{"formula": "(2×1)-reconstructed bare diamond(100) surface with unbuckled dimers", "case": "N atom (bonded to 2 C) of intact adsorbed pyridine, coverage 0.99 per nm²", "xc": "r²SCAN ΔSCF on r²SCAN+rVV10 geometries", "remark": "not checked against measurements", "initial-state part of the N 1s shift (relative to N bonded to 2 C in gaseous pyridine) [eV]": 0.76}
{"formula": "bare Al(111)", "case": "N atom (bonded to 2 C and Zr; one of 2 alike) of intact adsorbed Zr(NMe2)4, coverage 0.91 per nm²", "xc": "r²SCAN ΔSCF on r²SCAN+rVV10 geometries", "remark": "not checked against measurements", "initial-state part of the N 1s shift (relative to N bonded to 2 C and Zr in gaseous Zr(NMe2)4, after adding the adsorbate-free surface's work function) [eV]": 1.45}
{"formula": "wurtzite GaN", "sg": "P63mc", "case": "Re_{Ga} defect, charge +4, atom: N with 1 Re at 1.83 Å and 3 Ga at 2.14 Å, 1.8 Å from the defect", "xc": "r²SCAN ΔSCF", "remark": "such values missed their lab check", "initial-state N 1s binding-energy shift with respect to the pristine crystal [eV]": 3.31}